DFT results

1. DyTi2Co2 in I4/mmm, +1.5% [100] uniaxial strain: GGA-PBEsol electronic density of states near the Fermi level (within about 0.2 eV) 2.401 states/eV per atom, spin polarization near the Fermi level -63.56 %, largest local magnetic moment (spin contribution) 4.780 μ_B, energy relative to the unstrained structure 1.553 meV per atom, axial stress under uniaxial loading (tensile positive) 2.032 GPa
2. Rb3AuO in Pm-3m, on the lattice of K3AuO: LDA electronic density of states near the Fermi level (within about 0.2 eV) 0.453 states/eV per atom
3. SrCaS2 in P4/mmm: PET-MAD-S 1.6 (machine-learned potential) atomic volume 25.5 A^3/atom
4. La2Co4SiGe3 in Amm2: SevenNet-l3i5 (machine-learned potential) bulk modulus 111 GPa
5. BaCaSeS in P1: SevenNet-l3i5 (machine-learned potential) ΔHf -2.05 eV per atom
6. NaGaSiO4 in I-4: LDA frequency of the lowest Γ-point optical mode (negative values denote imaginary frequencies) 127.0 1/cm
7. V2WSi2 in P4/mbm: r²SCAN atomic volume 13.4 A^3/atom
8. Tl2ZrCl4I2 in C2/m: PET-OMAD-S (machine-learned potential) atomic volume 31.4 A^3/atom